First-principles data

1. tetragonal Nb8Ni2PdSb4 [No. 121]: PBEsol D_calc 9.11 g cm⁻³, energy above the lowest-energy combination of other phases 23 meV per atom, DOS at EF 0.72 per eV per atom